Computed values

CoPtCu4 in P-3m1, (10-10) surface, 6.7 Å film by HSE06 => work function 4.62 eV
(010) Au3InSbBi surface in No. 11, 4.1 Å slab by AM05 => work function 4.16 eV
In5Ge, (010) film, about 8 Å thick, with Sn for the outermost In by PBEsol (remark: doubtful) => work function 3.80 eV
(010) CuFe2S3 surface in No. 62, 4.8 Å slab by LDA => work function 5.04 eV
Au3CuIn, (100) film, about 8 Å thick (on the ordered crystal's own axes) by LDA => work function 4.83 eV
CoIn2 in Fddd, (100) surface, 3.9 Å film by PBEsol => work function 4.23 eV
(10-11) Ta7Ni6 surface in No. 166, 8.3 Å slab by r2SCAN+rVV10 => work function 4.44 eV
(101) Ti3Co5Al2 surface in No. 123, 11.4 Å slab by r2SCAN (remark: doubtful) => work function 3.73 eV
Sn4PSe3 in I4/mmm, (100) surface, 11.6 Å film by r2SCAN => work function 4.32 eV
IrGe4 in Ccce, (001) surface, 8.5 Å film by HSEsol => work function 4.65 eV
(110) SrCa3Zn2 surface in No. 99, 7.9 Å slab by r2SCAN => work function 2.85 eV
ScAgCuIn in F-43m, (110) surface, 6.9 Å film by HSE12 => work function 4.20 eV
Sn3S5Se, Bi on the S site (site 2 of 2) in a sheet, 1 out of 20 by PBEsol (remark: doubtful) => work function 5.54 eV
Fe3Pd5 in P4/mmm, (110) surface, 5.7 Å film by r2SCAN => work function 4.63 eV
Sc4AsTe4 in C2/m, (010) surface, 4.0 Å film by HSE06 => work function 4.04 eV
Ba2Ir3O8 in C2/m, (110) surface, 16.7 Å film by r2SCAN => work function 3.48 eV